DFT results

PBEsol+DMFT gives Co1 La1 Ni1 P2 [I-4m2] (+2% (001) biaxial strain, out-of-plane dimension fixed) a largest lasting magnetic moment of any d shell in the paramagnetic regime of 0.468 μB, a maximum instantaneous local moment of a d shell of 1.454 μB and a m*/m_band of 1.449.